Formula & Space group & Case & Method & Calculated lowest direct band-gap energy E_dir [eV] \\
\hline
orthorhombic ordered Ga₀.₄Al₀.₆P₀.₆As₀.₄ & Imm2, No. 44 & - & PBEsol & 1.454 \\
Ag2CO3 & P21/m & at 5 GPa & CAM-B3LYP & 6.079 \\